* CdHgSn2Se2 (space group Pm): HSE06 calculated band gap 0.0 eV
* CuAgCoBr4 (space group I-4): LDA calculated band gap 0.4 eV
* YCuNiP2 (space group I-4m2): HSE06 calculated band gap 0.0 eV
* ordered In0.8Al0.2Sb (space group R3m): r2SCANh calculated band gap 0.8 eV
* MnAlIn (space group Imma): HSE06 (remark: not the ground state) calculated band gap 0.0 eV
* Pb2CdI6 (space group P-31m): DD-RSH-CAM calculated band gap 3.7 eV
* CuRh4Ti5 (space group P4/mmm): PBEsol calculated band gap 0.0 eV
* MoSi2-type Au2Al (space group I4/mmm), -0.5% biaxial strain in the (001) plane: PBEsol calculated band gap 0.0 eV; vs experimental value: unstrained Au2Al (phase not stated): band gap 0 eV (metallic, no gap)
* orthorhombic WO3 (space group Pbcn), -1% axial strain in the [100] direction: HSE06 calculated band gap 2.7 eV; vs experimental value: unstrained WO3 (phase not stated): band gap 2.8 eV (orthorhombic)
* Sn2In2Te5 (space group P-3m1): r2SCAN+SOC calculated band gap 0.0 eV
* two-layer pseudowollastonite (CaSiO3), +2.4% axial strain in the [001] direction: r2SCAN+D3(BJ)-ATM calculated band gap 5.4 eV
* Ag3PdAl3 (space group I4mm): r2SCAN+D3(BJ) calculated band gap 0.0 eV